Calculated properties

Calculations on PdAuCu3 (space group C2/c) with r²SCAN yield a volume per atom of 13 Å3/atom.
Calculations on HfNi2Ru4Zn (space group Amm2) with HSE yield a volume per atom of 14 Å3/atom.
With r²SCAN, we obtain for AgCrTe2 (space group R-3m) a volume per atom of 29 Å3/atom.
With optPBE-vdW, we obtain for Co6Ge2Si (space group P-62m) a volume per atom of 12 Å3/atom.
With SevenNet-0 (machine-learned potential), we obtain for In2MnZr2S6 (space group C2/m) (remark: not the ground state) a volume per atom of 24 Å3/atom.
Calculations on CaHF (space group Pmc21) with GGA-PBEsol yield a volume per atom of 12 Å3/atom.
With GGA-PBEsol, we obtain for BaSrZnP2 (space group Cmc21) a volume per atom of 26 Å3/atom.
Calculations on LaYMg5Cd (space group P4/mmm) with r²SCAN yield a volume per atom of 25 Å3/atom.
With HSE, we obtain for Ti3MoZn2 (space group Cmmm) a volume per atom of 16 Å3/atom.
Calculations on GaAl5P4Sb2 (space group Cm) with GGA-PBEsol yield a volume per atom of 23 Å3/atom.
Calculations on Y4RuPt3 (space group P4/mmm) with r²SCAN yield a volume per atom of 21 Å3/atom.
Calculations on Cd6Te3S2Se (space group Cm) with r²SCAN yield a volume per atom of 31 Å3/atom.
With r²SCAN, we obtain for Cs2Hg3Sn2S8 (space group P-1) a volume per atom of 30 Å3/atom.
With GGA-PBEsol, we obtain for BaLa3Mg10Si6 (space group I4mm) a volume per atom of 23 Å3/atom.
With HSE06+D3, we obtain for Hf2SSe3 (space group Pmn21) a volume per atom of 25 Å3/atom.
Calculations on ordered In0.6Ga0.4As0.4Sb0.6 (space group I-4m2) with SevenNet-0 (machine-learned potential) yield a volume per atom of 31 Å3/atom.